When gaseous BiF2 (name: bismuth difluoride) is calculated with ωB97X-D3(BJ), the Bi partial atomic charge (Hirshfeld) is 0.60 e, the Hirshfeld net atomic charge on each fluorine is -0.30 e, the Hirshfeld spin on Bi is 0.90 and the Hirshfeld spin population per F atom is 0.05.
We ran ωB97X-D3(BJ) on gaseous BiH2⁺ (singlet, cation of: bismuth dihydride) and found that its Bi partial atomic charge (Hirshfeld) is 0.98 e and its Hirshfeld net atomic charge on each hydrogen is 0.01 e.
When gaseous Bi(OtBu)⁻ (doublet, anion of: (tert-butoxo)bismuth) is calculated with ωB97X-D3(BJ), the Bi partial atomic charge (Hirshfeld) is -0.48 e, the q_Hirshfeld(OtBu) is -0.52 e, the Hirshfeld spin on Bi is 0.91 and the net spin population on the t-butoxy moiety from Hirshfeld partitioning is 0.09.
We ran ωB97X-D3(BJ) on gaseous BiPh2 (name: diphenylbismuth) and found that its Bi partial atomic charge (Hirshfeld) is 0.25 e, its Hirshfeld charge on each phenyl ligand is -0.12 e, its Hirshfeld spin on Bi is 0.86 and its Hirshfeld spin population on each phenyl ligand is 0.07.
We ran ωB97X-D3(BJ) on gaseous BiF⁺ (doublet, cation of: bismuth monofluoride) and found that its Bi partial atomic charge (Hirshfeld) is 1.18 e, its F partial atomic charge (Hirshfeld) is -0.18 e, its Hirshfeld spin on Bi is 0.94 and its Hirshfeld spin on F is 0.06.
When gaseous BiCl3⁻ (doublet, anion of: bismuth trichloride) is calculated with ωB97X-D3(BJ), the Bi partial atomic charge (Hirshfeld) is 0.32 e, the least positive chlorine partial atomic charge (Hirshfeld) is -0.49 e, the maximum Hirshfeld partial charge among the Cl atoms is -0.33 e, the Hirshfeld spin on Bi is 0.84, the lowest integrated spin density on a single Cl atom (Hirshfeld partitioning) is 0.05 and the highest Cl Hirshfeld spin population is 0.06.